DFT results

Tl2PtI5 (Fmmm)
functional: r²SCAN+rVV10
formation energy per atom: -0.4 eV atom⁻¹

Zr5FeBi3 (P-62m)
functional: r2SCAN
minimum Fe–Fe interatomic distance: 2.65 angstrom
nearest-neighbour Zr–Fe distance: 2.68 angstrom
minimum Zr–Zr interatomic distance: 2.91 angstrom
nearest-neighbour Zr–Bi distance: 2.98 angstrom

Ni3Pt2 (I4/mmm)
functional: r2SCAN
optical dielectric constant (real part, 633 nm): -17
ε_2 at 633 nm: 20

LiMg4Fe2H13 (P63/mmc)
functional: r2SCAN
electron density-of-states effective mass: 2.2 mₑ
CB effective density of states at 300 K: 8.3e+19 cm^-3
energy of the next conduction band above the lowest one: 0.00 eV
hole effective mass: 15 mₑ
m*_DOS,h: 22 mₑ
N_v at 300 K: 2.7e+21 cm^-3